Simulation summary

Within r²SCAN, the (110) surface of Sc4Te4Se in C2/m (11.3 Å film) is found to have an average nearest-neighbor distance ⟨dNN⟩ of 2.732 angstrom, a film thickness measured between the outermost atomic centers of 11.39 angstrom and a shortest interatomic distance of 2.554 angstrom. Within HSE, the (101) surface of BeCu2I4 in I-42m (15.8 Å film) is found to have an average nearest-neighbor distance ⟨dNN⟩ of 2.464 angstrom, a film thickness measured between the outermost atomic centers of 14.70 angstrom and a shortest interatomic distance of 2.370 angstrom. Within r²SCAN+D3(BJ), a nanosheet of W3MoS7Se in #6 (number of layers: 2) is found to have an average nearest-neighbor distance ⟨dNN⟩ of 2.413 angstrom, a thickness t measured between outermost atomic centres of 9.588 angstrom and an average interlayer distance d of 6.276 angstrom. Within r²SCAN, a (11-20)-oriented surface of Cu6InSn in #187 (10.9 Å thin film) is found to have an average nearest-neighbor distance ⟨dNN⟩ of 2.516 angstrom, a film thickness measured between the outermost atomic centers of 9.988 angstrom and a shortest interatomic distance of 2.410 angstrom. A (100)-oriented surface of PdTi2Ge2 in #127 (12.8 Å thin film) was studied in r²SCAN, where its average nearest-neighbor distance ⟨dNN⟩ equals 2.535 angstrom, its film thickness measured between the outermost atomic centers equals 11.76 angstrom and its shortest interatomic distance equals 2.446 angstrom. A (010)-oriented surface of ScTiGe4 in #38 (7.5 Å thin film) was studied in r²SCAN, where its average nearest-neighbor distance ⟨dNN⟩ equals 2.600 angstrom, its film thickness measured between the outermost atomic centers equals 6.066 angstrom and its shortest interatomic distance equals 2.467 angstrom. A nanosheet of kermesite (Sb2OS2) in #2 (number of layers: 2) was studied in r²SCAN+D3(BJ), where its average nearest-neighbor distance ⟨dNN⟩ equals 2.281 angstrom, its thickness t measured between outermost atomic centres equals 8.758 angstrom and its average interlayer distance d equals 5.371 angstrom. A (100)-oriented surface of CaPtZnAl2 in #107 (6.2 Å thin film) was studied in r²SCAN, where its average nearest-neighbor distance ⟨dNN⟩ equals 2.596 angstrom, its film thickness measured between the outermost atomic centers equals 4.115 angstrom and its shortest interatomic distance equals 2.411 angstrom. A (11-20)-oriented surface of PbHfO3 in #148 (11.3 Å thin film) was studied in GGA-PBEsol, where its average nearest-neighbor distance ⟨dNN⟩ equals 2.083 angstrom, its film thickness measured between the outermost atomic centers equals 10.12 angstrom and its shortest interatomic distance equals 1.959 angstrom. The (10-10) surface of Hf2As in P-62m (6.2 Å film) was studied in r²SCAN, where its average nearest-neighbor distance ⟨dNN⟩ equals 2.725 angstrom, its film thickness measured between the outermost atomic centers equals 4.585 angstrom and its shortest interatomic distance equals 2.675 angstrom. A slab cut parallel to the (100) plane of Ir3Ni (t ≈ 8 Å, outermost Ir atoms replaced with Pt) was studied in GGA-PBEsol, where its average nearest-neighbor distance ⟨dNN⟩ equals 2.595 angstrom, its thickness t measured between outermost atomic centres equals 5.609 angstrom and its separation between a replacement atom and the closest atom in the rest of the thin film equals 2.627 angstrom. Within HSE, a (11-20)-oriented surface of Ce2N2Se in #164 (7.8 Å thin film) is found to have an average nearest-neighbor distance ⟨dNN⟩ of 2.322 angstrom, a film thickness measured between the outermost atomic centers of 6.148 angstrom and a shortest interatomic distance of 2.124 angstrom. Within GGA-PBEsol, a (010)-oriented surface of FeAuSb4 in #14 (9.6 Å thin film) is found to have an average nearest-neighbor distance ⟨dNN⟩ of 2.532 angstrom, a film thickness measured between the outermost atomic centers of 7.641 angstrom and a shortest interatomic distance of 2.430 angstrom. Within r²SCAN, the (11-20) surface of Tl2MnSnCl6 in R-3 (7.4 Å film) (remark: not the ground state) is found to have an average nearest-neighbor distance ⟨dNN⟩ of 2.575 angstrom, a film thickness measured between the outermost atomic centers of 6.837 angstrom and a shortest interatomic distance of 2.327 angstrom. A (100)-oriented surface of TaW5 in #12 (4.8 Å thin film) was studied in r²SCAN, where its average nearest-neighbor distance ⟨dNN⟩ equals 2.627 angstrom, its film thickness measured between the outermost atomic centers equals 2.984 angstrom and its shortest interatomic distance equals 2.586 angstrom. Within r²SCAN, a (110)-oriented surface of ZrPtZn2 in #216 (6.7 Å thin film) is found to have an average nearest-neighbor distance ⟨dNN⟩ of 2.639 angstrom, a film thickness measured between the outermost atomic centers of 5.502 angstrom and a shortest interatomic distance of 2.620 angstrom.